baddeleyite-type HfO2, interstitial Ti atom, net spin moment: 0 μB for charge 0, 1 μB for charge -1; r2SCAN (remark: the spin is unsure; a lower electronic state was found; such values missed their lab check); reorganisation energy λ for q = 0, starting at the q = -1 equilibrium geometry 0.79 eV; S (q = 0, from the q = -1 geometry) 42; effective vibrational quantum ħΩ at charge 0 along the generalized coordinate Q between charge states 0 and -1 13 meV; effective vibrational quantum ħΩ at charge -1 along the generalized coordinate Q between charge states 0 and -1 21 meV